Computed values

With RPBE//rev-vdW-DF2, we obtain for H2 adsorbed on Ir(111) precovered with 3.1 acac per nm² (1.61 nm² cell, acac: acetylacetonate) (remark: the layer has a lower arrangement that the search missed; the search may have missed a lower arrangement of the layer; a rough estimate, and no saddle) an energy barrier for the molecule to penetrate the adlayer, relative to the gas phase of 0.43 eV.